According to DFT-r2SCAN, Be migration by the interstitial mechanism in HfN [Fm-3m] has a q_Bader(Be) at the transition state of 1.48 e, a Be magnetic moment at the saddle point of 0 Bohr magnetons, a V_rel (saddle point) of 10.6 Å^3 and a d_min(Be-N) at the TS of 1.57 Å.
At the DFT-r2SCAN level, a Be atom occupying a Nb lattice site (Be_Nb) in niobium disilicide [P6222] shows a Be Bader charge of 1.47 e, a Be magnetic moment of 0 Bohr magnetons, a defect relaxation volume of -2.7 Å^3, a nearest Be–Si separation of 2.28 Å and a nearest Be–Nb separation of 2.79 Å.
At the DFT-r2SCAN level, a Li atom occupying a Be lattice site (Li_Be) in wurtzite beryllium monoxide [P63mc] (charge -1, atom: Be with 4 O at 1.58 to 1.67 Å, 2.7 Å from the defect) shows a ground-state Bader charge of Be of 1.72 e and a change in Be Bader charge relative to the perfect crystal of 0.00 e.
At the DFT-r2SCAN level, a Be atom occupying a Ti lattice site (Be_Ti) in titanium monosilicide [Pnma] shows a Be Bader charge of 1.40 e, a Be magnetic moment of 0 Bohr magnetons, a defect relaxation volume of 0.4 Å^3, a nearest Be–Si separation of 2.24 Å and a nearest Be–Ti separation of 2.52 Å.
According to DFT-r2SCAN, vacancy-mediated migration of Be in vanadium(III) nitride [P-6m2] (on N's site, paired with a vacancy of N) (remark: a structure wasn't relaxed in its final electronic state) has a q_Bader(Be) at the transition state of 0.36 e, a Be magnetic moment at the saddle point of 0.01 Bohr magnetons, a V_rel (saddle point) of 8.7 Å^3 and a d_min(Be-N) at the TS of 1.62 Å.